Crystal  System  Theory  Remark  Result
α-cristobalite SiO2(101) with 4.9 single silanols per nm²  Mn atom (in CHMnO2; bonded to O, and to 3 O of the surface) of the adsorbed product of the step O-Mn(EtCp)* + HCOOH → O-Mn(O2CH)* + EtCpH (earlier: Mn(EtCp)2 binds at O-H and loses EtCp as EtCpH), coverage 0.61 per nm²  r2SCAN on r2SCAN+rVV10 geometries  the product may have lower forms; less sure, as electrons probably drifted into a level that the hole pulls down  Bader charge of Mn (with the core hole, counting its charge) 1.75 e; local spin moment of Mn (with the core hole) 3.84 μB; adsorbate's gain of Bader electrons with the core hole (which overstates the charge transfer) 0.57
bare wurtzite ZnO(10-10)  reaction SiH3(NiPr2) → SiH3* + NiPr2* (dissociative adsorption), 1.34 nm² cell  r2SCAN+rVV10  this method missed its lab check on barriers; a barrierless path may exist; a lower path may exist; other bonds change too; the path was followed in a higher electronic state  activation barrier (from an intermediate) 0.68 eV; transition-state energy (relative to the separated reactants) -0.82 eV; reverse barrier (from an intermediate) 0.58 eV; overall barrier (largest rise from any state to a later one) 0.68 eV